At the a search for surface states (r²SCAN+rVV10) level, Na₂PdF₅ (space group P2₁/c) (remark: may differ on a face or cut of like energy) shows a computed combined extension of occupied and unoccupied surface states into the gap of 0.08 eV, a computed band gap narrowing due to occupied surface states of 0.06 eV and a computed extent of unoccupied surface states into the band gap of 0.02 eV.
According to r2SCAN meta-GGA, Ta₄Nb₃Co₆ (space group R-3m) has an average volume per atom of 14.3 Å^3/atom.